Simulation summary

CO2/a-SiO2 with 4.1 surface OH groups per nm² (intact molecule, surface coverage 0.69 nm^-2) was studied in r2SCAN+rVV10 (remark: this method missed its lab check; one small patch, and a learned potential made the glass; the surface is metastable, as it has a lower form; at best metastable, as a reacted form is lower in r2SCAN+rVV10), where its adsorption energy E_ads (negative = exothermic) equals -0.40 eV.
substitutional Al on the Hf site with a paired O vacancy at the 180° domain boundary on the (010) plane in polar Pca2₁ Hf0.5Zr0.5O2 (tetragonal pattern preserved, polar layers aligned, layered cation ordering along c, charge state +1, defect at (0, 0, 0) and (0.25, -0.25, 0.25) in the nonpolar parent cell, 3-fold coordinated O site, one defect per 53 Å² of wall area, wall motion with O remaining inside its cation tetrahedron) was studied in r2SCAN+rVV10 (remark: not checked against measurements; the defect partly reverses its neighbours; the wall slides freely from some places; only estimated from the clean wall's barrier; uncorrected for its images' field, which can attract the wall), where its overall barrier to wall passage through the defect, lower-barrier direction equals 0.468 eV and its overall DW propagation barrier across the defect site (harder direction) equals 1.116 eV.
Within r2SCAN+rVV10, the band of the rock of CH3 bonded to C (mixed with the rock of CH3 bonded to N; the highest in wavenumber of 3 such; 4 modes per cell) at the reacting site after the step O-H* + Hf(NEtMe)4 → O-Hf(NEtMe)3* + HNEtMe on (OH + H)/Ge(100)-(2×1) with one pair on every dimer and all pairs oriented alike along the row (A_cell = 1.3 nm²) (remark: the product may have lower forms) is found to have an ω_harm (intensity-weighted mean) of 1082 1/cm.
the wet-etch reaction in which aqueous F⁻ breaks the Si-Si bond of silicon modeled as a SiH(SiH3)2-SiH3 cluster (3 extra explicit H2O, [etchant] = 1 M, direct route, no adduct) was studied in ωB97M-V/SMD//B3LYP-D4 (remark: this method missed its lab check), where its Gibbs energy of activation at 25 °C taken as the largest increase from the reactants or any preceding minimum equals 115.1 kJ/mol, its log10 k (Eyring, per bond, k in s⁻¹, 25 °C, 1 M etchant) equals -7.4 and its log_10 of the per-bond second-order Eyring rate constant (M⁻¹ s⁻¹) at 25 °C in the dilute limit equals -7.4.
Within PBE0-D3(BJ)//ωB97X-D3(BJ), the gas-phase ion-pair dissociation e⁻ + TeBr(NH2) → Te(NH2)⁺ + Br⁻ + e⁻ (remark: not checked against measurements; a ground state's spin is unsure) is found to have a thermodynamic threshold (T = 0 K) of 7.18 eV.
Within optB86b-vdW on r2SCAN geometries, Cu_i migration in titanium diboride in #191 (remark: not checked against measurements) is found to have a migration barrier within the (001) plane of 0.96 eV, a migration barrier in all three dimensions of 1.70 eV, an energy of the true interstitial relative to the lowest-energy configuration, in which it occupies a host site of 0.55 eV and an interstitial migration energy Em along a path that never takes a substitutional site of 0.41 eV.
A Ga atom (bonded to 4 O at 1.84 to 1.91 Å) in amorphous InGaZnO4 (cooled at 270 K/ps) (defect-free, quenched sample 6) was studied in LAK on r2SCAN geometries (remark: such values missed their lab check; a learned potential made the glass), where its ⁷¹Ga QCC (C_Q) equals 13.6 MHz.
an N vacancy near the interface of Si3N4 deposited on the polar faces of Al0.25Ga0.75N (N-face (000-1) Al0.25Ga0.75N/a-Si3N4 interface 2, site 1.8 Å into the Si3N4, bonded to 3 Si) was studied in r²SCAN (remark: one site in one model; the same calculation in HSE06 missed its lab check), where its thermodynamic charge-state transition energy (+2/+1) from the valence band top of Al0.25Ga0.75N equals 1.33 eV.
Within RPA@PBEsol//r2SCAN+rVV10, the clean W(110) surface with adsorbed CH3CO2H (intact molecule, surface coverage 0.88 nm^-2) (remark: not checked against measurements; the RPA's k-mesh may be too coarse; at best metastable, as a reacted form is lower in r2SCAN+rVV10) is found to have an adsorption energy E_ads (negative = exothermic) of -1.64 eV.
the isolated neutral Ar–La diatomic system (state: lowest found, energy reference: free atoms) was studied in scalar-relativistic CCSD(T) (remark: not checked against measurements), where its potential energy of interaction with the atoms 0.9 Å apart equals 265.2 eV, its potential energy of interaction with the atoms 1 Å apart equals 183.7 eV, its potential energy of interaction with the atoms 1.1 Å apart equals 127.0 eV, its potential energy of interaction with the atoms 1.2 Å apart equals 87.76 eV, its potential energy of interaction with the atoms 1.3 Å apart equals 61.70 eV and its potential energy of interaction with the atoms 1.4 Å apart equals 43.82 eV.
Within ωB97M-V//ωB97X-D3(BJ), the gas-phase dissociative electron attachment e⁻ + TiF4(py) → TiF3(py) + F⁻ (py: pyridine) (remark: not checked against measurements) is found to have a thermodynamic threshold (T = 0 K) of 1.87 eV.
A P atom occupying a Ga lattice site in zincblende gallium arsenide in #216 was studied in G₀W₀@r2SCAN + r2SCAN relaxation energies (remark: spin-orbit coupling matters here, and is left out; not converged with the cell's size; not checked against measurements), where its trap level Et − Ev (2+/1+) equals 0.67 eV and its trap level Et − Ev (1+/0) equals 0.99 eV.
a free-standing α-PbO2-type (Pbcn) SnO2(100) slab with 6 cation layers (hkl in the 4.7 × 5.7 × 5.2 Å cell setting, 2 HF/30 Å² adsorbed on each face) was studied in r2SCAN+rVV10 (remark: not checked against measurements), where its surface energy (mean of both faces, relative to the crystal and free HF at 0 K) equals -0.57 J/m2, its total energy referenced to the bulk P42/mnm rutile phase and isolated HF molecules (T = 0 K) equals -136.7 meV per cation, its ΔE_bulk of the parent crystal vs. rutile (P42/mnm) equals 41.3 meV per cation and its ΔE_ads per HF vs. the bare slab (exothermic if negative) equals -2.543 eV.
Within HSE06 ΔSCF on r2SCAN+rVV10 geometries, a surface Hf atom (bonded to 6 O, and to N of the adsorbate; 3.3 Å below the adsorbate-free surface's top heavy atom) beside intact adsorbed N2H4 on amorphous HfO2 with 6.7 OH per nm² (coverage 0.84 per nm²) (remark: its lab check passed, but had no case like this; one small patch, and a learned potential made the glass; its calibration, in a metal, may not carry over; less sure for a transition metal in a compound) is found to have a binding energy Eb of the hafnium 4f7/2 level with respect to the vacuum level of the surface without adsorbates (calibrated to one measured line) of 20.79 eV.
Within r²SCAN, interstitial hydrogen in amorphous In2O3 (charge state q = -1, hydroxyl with r(O–In) = 2.08, 2.31 Å and r(H···O) = 2.2 Å to the next O) (remark: a learned potential made the glass; this method's wavenumbers just missed their lab check) is found to have a harmonic vibrational frequency of the O-H stretch of 3702 1/cm, an O–H bond distance of 0.968 Å and a Bader net charge on hydrogen of 0.60 e.
Within B3LYP-D4/C-PCM with no outer waters, the [Co(NH3)(H2O)5]2+ cation in aqueous media (octahedral, spin multiplicity 4) is found to have a Co–NH3 bond length of 2.113 Å, a shortest Co–O(aqua) bond length of 2.131 Å and a longest Co–water bond distance of 2.149 Å.